Computed values

| Crystal | Symmetry | Functional | Surface formation energy calculated within the random-phase approximation (RPA) [J m⁻²] |
|---|---|---|---|
| TiBe | Pm-3m | RPA on RPBE's orbitals, for r2SCAN's lowest face | 2.70 |